Simulation summary

orthorhombic TaNbAsP [Imm2] by r²SCAN+rVV10 (remark: doubtful: it includes the strain energy of another functional's geometry) → E_f -0.90 eV/atom
HfZrNi2Sn2 [R3m], (11-20) surface, 6.4 Å film by DFT-PBE → WF 3.90 eV
δ-MoN [P63mc], neutral molybdenum vacancy defect (site 1 of 2), N-rich case, periodic cell with 32 atoms by DFT-PBE (remark: doubtful: it includes the strain energy of another functional's geometry) → E_f -0.30 eV
ZrTiSe2Te2, iodine on the selenium site (next to 2 Ti and 1 Zr) in a sheet, 12.5% I-doped by DFT-PBE (remark: doubtful) → density of states N(E) averaged over approximately EF ± 0.4 eV 0.393 states/eV per atom
orthorhombic Ba2SrHf3O9 [Cmmm] by DFT (LDA) (remark: doubtful: it includes the strain energy of another functional's geometry) → E_f -3.70 eV/atom
monoclinic Co3Ni2(001) slab [C2/m], 11.6 Å thick by DFT-PBEsol → average nearest-neighbor distance 2.398 angstrom, slab thickness between the outermost nuclei 10.68 angstrom, smallest interatomic separation 2.355 angstrom
trigonal In2GaSb3 [P3m1] by DFT-PBEsol → cell volume per atom 32.6 Å^3/atom
monoclinic MgCd4HgSeS5 [Cm] by AM05 → me* 0.13 m0
HfPd2 [I4/mmm], (110) surface, 12.1 Å film by DFT-PBE → density of states N(E) averaged over approximately EF ± 0.2 eV 0.543 states/eV per atom
CdZnC4N4S4 [I-4], neutral C vacancy, 28-atom cell, from the pure elements by DFT-PBEsol → E_f 1.86 eV
rhombohedral Zr3S2Se4 [R3], antimony on the sulfur site (site 2 of 2), sublattice concentration 1/8 by r²SCAN+D3(BJ)-ATM (remark: doubtful) → substitutional energy 3.36 eV
tetragonal Cr2Tl(100) slab [I4/mmm], 7.6 Å thick by DFT (r2SCAN) (remark: doubtful) → density of states N(E) averaged over approximately EF ± 0.2 eV 0.724 states/eV per atom
hexagonal HfTiSbP [P63mc] by DFT-PBE → density of states N(E) averaged over approximately EF ± 0.2 eV 0.284 states/eV per atom, GH 69.96 GPa, E_VRH 174.9 GPa, elastic stiffness constant C11 178.7 GPa, elastic stiffness constant C12 73.37 GPa, elastic stiffness constant C13 88.57 GPa
tetragonal ZrVC2(110) slab [P4/mmm], 4.4 Å thick by DFT-PBEsol → WF 3.28 eV
trigonal Mo4S3Se3Te2 [P3m1], antimony on the molybdenum site (site 2 of 4), 8.33% Sb-doped by PBE0 (remark: doubtful: a missing or small moment may come from starting with too little spin, or none) → total spin magnetic moment of the cell 0.000 Bohr magnetons, max. atomic spin moment ms 0.000 Bohr magnetons
monoclinic GeSi2N4 [P21/m] by HSE06@PBE → computed band gap 5.00 eV